| Compound | Symmetry | Functional | Result |
|---|---|---|---|
| Na3Zn2AuO6 | C2/m | r2SCAN meta-GGA | electric field gradient Vzz at Zn 3.22 ×10²¹ V/m²; η of the EFG at Zn 0.15; absolute value of eQV_zz/h at the zinc nucleus 9.49 MHz; frequency of the uppermost Zn NQR line 2.83 MHz |
| Fe2Ni2PdPt2 | C2/m | r2SCAN meta-GGA | density of states at the Fermi energy including spin-orbit interaction 0.83 per eV per atom |
| Cs3US4 | P2/c | r2SCAN+rVV10 | convex hull distance ΔE_hull 0.0 meV/atom; cohesion energy 4.19 eV per atom; mass per unit volume 4.59 g/cm^3; formation energy per atom including spin-orbit coupling -1.618 eV per atom |
| RbUSe2F | P21/m | r2SCAN+rVV10 shifted to the HSE06 gap | long-wavelength limit of the optical refractive index n∞ 2.10; electronic dielectric constant 4.42; refractive index at a wavelength of 589 nm 2.23; long-wavelength Δn 0.396; Δn at 589 nm 0.559; photon energy hν at the 1 per micron onset of direct absorption 2.56 eV |